Calculated properties

trigonal Ca2MgZnAs2I2 in #156
functional: hybrid DFT (HSE06)
formation energy: -1.25 eV/atom

cubic Co21Sn2B6 in #225
functional: DFT (r2SCAN)
formation energy: -0.08 eV/atom

tetragonal TiV4W3 in #115
functional: DFT (r2SCAN)
formation energy: -0.02 eV/atom

monoclinic Ga5RuO4 in #12
functional: DFT (r2SCAN)
formation energy: -1.46 eV/atom

monoclinic Sr3PdZn2Sb4 in #8, nonmagnetic calculation
functional: DFT (r2SCAN)
formation energy: -0.81 eV/atom

monoclinic Bi2NiHfO6 in #14
functional: r²SCAN+U+rVV10
formation energy: -2.05 eV/atom

orthorhombic ZrMnGe in #62
functional: DFT (r2SCAN)
formation energy: -0.71 eV/atom

hexagonal Ta2Ni8Cu2Zn5Al3 in #187
functional: DFT (r2SCAN)
formation energy: -0.29 eV/atom